Crystal & Space group & Functional & Result & experimental value \\
\hline
MgLi$_2$Ge & #216 & r²SCAN+rVV10 & density 2.82 g cm⁻³; signed distance to the hull of all other phases (positive above) 18 meV/atom; cohesive energy of the solid 2.65 eV atom⁻¹ & - \\
breyite (calcium metasilicate) & #2 & r²SCAN+rVV10 & density 3.13 g cm⁻³; signed distance to the hull of all other phases (positive above) 8 meV/atom; cohesive energy of the solid 6.41 eV atom⁻¹ & density 2.91 g/cm³ (wollastonite) \\
AsTe$_2$ & #5 & optB86b-vdW & density 5.97 g cm⁻³; signed distance to the hull of all other phases (positive above) 51 meV/atom & - \\
V$_3$BaO$_8$ & #11 & DFT (r2SCAN) & density 4.30 g cm⁻³; signed distance to the hull of all other phases (positive above) -14 meV/atom; cohesive energy of the solid 6.04 eV atom⁻¹ & - \\
Al$_6$AuY$_2$Ge$_4$ & #166 & DFT (r2SCAN) & density 5.25 g cm⁻³; signed distance to the hull of all other phases (positive above) -1 meV/atom; cohesive energy of the solid 4.25 eV atom⁻¹; N(E$_F$) 0.22 per eV per atom & - \\
AlC3NS2Cl5 & P-1 & r²SCAN+rVV10 & density 2.04 g cm⁻³; signed distance to the hull of all other phases (positive above) 92 meV/atom; cohesive energy of the solid 4.32 eV atom⁻¹ & - \\
Dy$_4$Ba$_3$O$_9$ & #155 & DFT (r2SCAN) & density 7.35 g cm⁻³; signed distance to the hull of all other phases (positive above) 21 meV/atom & - \\
Rh$_2$BaB$_2$ & #139 & DFT (r2SCAN) & density 6.93 g cm⁻³; signed distance to the hull of all other phases (positive above) -44 meV/atom; cohesive energy of the solid 5.64 eV atom⁻¹; N(E$_F$) 0.22 per eV per atom & - \\
Pb$_4$Sb$_2$Te$_7$ & #166 & r²SCAN+rVV10 & density 7.46 g cm⁻³; signed distance to the hull of all other phases (positive above) 13 meV/atom; cohesive energy of the solid 3.07 eV atom⁻¹ & - \\
Ni$_2$LaCa & #38 & DFT (r2SCAN) & density 5.51 g cm⁻³; signed distance to the hull of all other phases (positive above) 40 meV/atom; cohesive energy of the solid 4.00 eV atom⁻¹; N(E$_F$) 0.71 per eV per atom & - \\
MoPa$_2$ & #139 & DFT (r2SCAN) & density 14.58 g cm⁻³; signed distance to the hull of all other phases (positive above) -5 meV/atom; cohesive energy of the solid 6.06 eV atom⁻¹; N(E$_F$) 1.29 per eV per atom & - \\
Sr2RuNbO6 & I4/m & DFT (r2SCAN) & density 6.15 g cm⁻³; signed distance to the hull of all other phases (positive above) 7 meV/atom; cohesive energy of the solid 6.01 eV atom⁻¹; N(E$_F$) 0.33 per eV per atom & - \\
NbTi$_3$Si$_3$ & #221 & DFT (r2SCAN) & density 4.24 g cm⁻³; cohesive energy of the solid 5.07 eV atom⁻¹; N(E$_F$) 0.716 per eV per atom & - \\
MoYB$_3$ & #11 & DFT (r2SCAN) & density 6.27 g cm⁻³; signed distance to the hull of all other phases (positive above) -39 meV/atom; cohesive energy of the solid 6.31 eV atom⁻¹; N(E$_F$) 0.20 per eV per atom & - \\
cubic barium calcium tungstate & - & DFT (r2SCAN) & density 6.65 g cm⁻³; signed distance to the hull of all other phases (positive above) -67 meV/atom; cohesive energy of the solid 6.19 eV atom⁻¹ & - \\
Zn$_9$Pd$_2$La & #141 & DFT (r2SCAN) & density 8.12 g cm⁻³; signed distance to the hull of all other phases (positive above) -11 meV/atom; cohesive energy of the solid 2.54 eV atom⁻¹; N(E$_F$) 0.46 per eV per atom & - \\